Computed values

Calculations on Li₈MnO₆ (space group R3̄) (under 2.5 GPa pressure) with LAK yield a net magnetization of 0.2 μB per atom.
With PBE+D3(BJ), we obtain for VPt₃Se₈ (space group P3̄m1) (uniaxial [11̄00] strain of +1%) a net magnetization of 0.1 μB per atom.
Calculations on bismuth chromite (space group R32) (uniaxial [0001] strain of -2%) with GGA-PBE yield a net magnetization of 0.6 μB per atom. In the lab, unstrained BiCrO3 (C2/c) shows a saturation moment per atom of 0.01 μB (in a saturating field, approximate weak net moment of antiferromagnet, below 120 K).
With GGA-PBEsol, we obtain for ZrV₃O₈ (space group C2/m) (uniaxial [010] strain of -2%) a net magnetization of 0.2 μB per atom.
With HSE06, we obtain for PrSmO3 (space group P2/m) a net magnetization of 1.4 μB per atom.
With GGA-PBE, we obtain for GdSn₃ (space group P4/mmm) a net magnetization of 0.0 μB per atom.
Calculations on Mn₂PtPd₅ (space group P4/mmm) with LDA yield a net magnetization of 1.1 μB per atom.
Calculations on BaV6O16 (space group Amm2) with r²SCAN yield a net magnetization of 0.0 μB per atom.
With RPBE, we obtain for alpha-elemental iron a net magnetization of 2.2 μB per atom. Experimentally, it has a saturation moment per atom of 2.2 μB (bcc).
Calculations on AgNdO₂ (space group I4₁/amd) with HSE03 yield a net magnetization of 0.8 μB per atom.
With GGA-PBE, we obtain for MnFeNi₆ (space group P4/mmm) ((001) in-plane biaxial strain of +1.6%, no out-of-plane cell relaxation) a net magnetization of 1.2 μB per atom.
With GGA-PBE, we obtain for FePd3Cu3Al (space group P-4m2) a net magnetization of 0.5 μB per atom.